First-principles data

Task: estimate the r²SCAN molecular dynamics result for one impact of a neutral 35 eV Ar atom on Cl/Si(100) at a coverage of 10.2 atoms/nm² (starting from the clean p(2×2) buckled-dimer surface) (incident along the normal, aimed at a point 0.1 Å from the highest Si atom, on a line that passes 1.85 Å from Cl 1.0 Å above the top and 0.10 Å from Si at the top, slab at 0 K) (remark: one trajectory, not a mean).
Answer: kinetic energy of the atoms remaining in or on the target in the last MD frame (671 fs) 6.24 eV, potential energy change at the end of the simulation (671 fs) 10.46 eV and final energy loss to the surrounding solid through damping after 671 fs 14.51 eV

Task: estimate the r²SCAN molecular dynamics result for one impact of a neutral 5 eV O atom on rearranged amorphous SiO$_{2}$ with F (incident along the normal, on a line that passes 0.56 Å from F 1.4 Å below the top and 0.92 Å from Si 2.3 Å below the top, slab at 0 K) (remark: the total energy wasn't well conserved; one trajectory, not a mean; a learned potential made the glass).
Answer: kinetic energy of the atoms remaining in or on the target in the last MD frame (283 fs) 2.02 eV, potential energy change at the end of the simulation (283 fs) 1.83 eV and final energy loss to the surrounding solid through damping after 283 fs 1.38 eV

Q: What does r²SCAN molecular dynamics give for one impact of a neutral 25 eV Ar atom on Ge(100)-(2×1):Cl with one Cl per dimer Ge atom (incident along the normal, on a line that passes 0.90 Å from Cl 2.0 Å above the top and 0.65 Å from Ge at the top, slab at 0 K) (remark: one trajectory, not a mean)?
A: The kinetic energy of the atoms remaining in or on the target in the last MD frame (534 fs) is 7.07 eV, the potential energy change at the end of the simulation (534 fs) is 8.32 eV and the final energy loss to the surrounding solid through damping after 534 fs is 7.55 eV.